First-principles data

formula & space group & system & functional & remark & electron affinity [eV] & experiment \\
\hline
dibismuth tritelluride (Bi2Te3) & R-3m, #166 & nanosheet, 2 layers & PBE+D3 & - & 4.42 & Bi2Te3 (R-3m): electron affinity 5.2 eV \\
aluminium nitride (AlN) & - & slab model of the (0001) surface, about 15 Å thick, with In for the outermost Al & HSE06@PBE & - & 2.28 & - \\
W3Te2Se4 & - & sheet & GGA-PBE & - & 3.50 & - \\
zinc-blende gallium mononitride(110) slab & - & 11.3 Å film & PBE0@PBE & - & 3.71 & GaN (wurtzite, P63mc): electron affinity 4.1 eV (298 K) \\
zirconium orthogermanate (ZrGeO4) & I-4m2, #119 & (100) facet, 7.6 Å film & r²SCAN & - & 3.59 & - \\
ordered W0.5Mo0.5O3 & Pm, #6 & nanosheet, 2 layers & r²SCAN & doubtful & 8.11 & - \\
BiGaCS & R3m, #160 & nanosheet, 1 layer & PBE+D4 & doubtful & 4.50 & - \\
ε-gallium monotelluride & P-6m2, #187 & nanosheet, 2 layers & PBE+D3(BJ) & doubtful & 3.95 & - \\
SnGe2Se2Te & P3m1 & (11-20) surface, 6.2 Å film & GGA-PBE & - & 4.21 & - \\
InGaAlSb3(11-20) slab & P3m1, #156 & 6.7 Å film & GGA-PBEsol & - & 4.72 & - \\
InBAsBi(11-20) slab & R3m, #160 & 4.1 Å film & WC & - & 3.85 & - \\
Bi3SbSeTe5 & Cm, #8 & nanosheet, 3 layers & PBE+D3(BJ) & doubtful & 4.31 & - \\